Compound & Symmetry & Case & Theory & Binding energy of an extra hydrogen atom to the host lattice [eV] & Partial atomic volume of a single added H atom [Å^3] & Change in total magnetization of the cell upon insertion of one H atom [Bohr magnetons] \\
\hline
C₅NbZr₅ & C2/m & Hᵢ defect & DFT-r2SCAN & 0.77 & -0.3 & 0.00 \\
Be₄MoTa & P-3m1 & Hᵢ defect & DFT-r2SCAN & -0.08 & 2.5 & 0.00 \\